Calculated properties

amorphous form of InGaZnO$_4$, O atom (bonded to 2 In and 1 Ga at 1.95 to 2.13 Å), defect-free, quenched sample 8 by LAK on r2SCAN geometries (remark: such values missed their lab check; a learned potential made the glass) → ¹⁷O quadrupolar coupling constant C_Q 2.65 MHz